formula	case	theory	remark	transition-state energy E_TS referenced to the isolated neutral passivated dangling bond and HF(g) [eV]	energy of the final state with respect to the neutral passivated site alone and a free HF molecule [eV]	E(separated products) − E(separated reactants) [eV]
•Ge≡Ge3 defect near the GeO2/Ge(001) interface	1.5 Å into the Ge from interface 2, total charge 0, reaction: Ge-H + HF → Ge-F + H2	HISS	one path at one site in one model; not checked against measurements	1.98	0.19	-0.06
Si dangling bond with back-bonds to two Si and one Ge near the interface between SiO2 and Si0.5Ge0.5(001) pseudomorphic to Si	0.8 Å into the Si0.5Ge0.5 from interface 2, total charge 0, reaction: Si-H + HF → Si-F + H2	HISS	one path at one site in one model; not checked against measurements	1.74	-0.18	-0.76